{"formula": "monoclinic Ga₂O₃", "case": "defect pair of gallium-site iron and the lithium interstitial, ground-state configuration in each charge state", "xc": "r²SCAN", "remark": "the pair may not be bound; the supercell may bias an open shell's anisotropy; not checked against measurements", "strain derivative of the defect formation energy, dE_f/dε, for biaxial tension in the (001) plane, q = +2, E_F at the VBM [meV/%]": -128, "first derivative of the defect formation energy with respect to tensile strain, [100] uniaxial stress, q = +2, Fermi level pinned at the top of the valence band [meV/%]": -62}
{"formula": "polar orthorhombic HfO₂", "sg": "#29", "case": "defect pair of hafnium-site silicon and hafnium-site tantalum, ground-state configuration in each charge state", "xc": "DD-r2SCAN", "remark": "the supercell may bias an open shell's anisotropy; not checked against measurements", "strain derivative of the defect formation energy, dE_f/dε, for biaxial tension in the (001) plane, q = -2, E_F at the VBM [meV/%]": -196, "first derivative of the defect formation energy with respect to tensile strain, [100] uniaxial stress, q = -2, Fermi level pinned at the top of the valence band [meV/%]": -35}